* Ca2VO3 (space group Immm), neutral O vacancy (site 1 of 2), 36-atom cell, from the pure elements: r²SCAN+D3(BJ) (remark: doubtful: it includes the strain energy of another functional's geometry) defect formation energy 6.57 eV